Calculated properties

compound; symmetry; method; occupation n_5s per Sn atom; tin 5s band centre (filled states only, Fermi level at zero) [eV]; occupation n_5p per Sn atom; tin 5p band centre (filled states only, Fermi level at zero) [eV]
SnGa8Ag6; #148; r²SCAN; 1.7; -6.63; 2.4; -3.15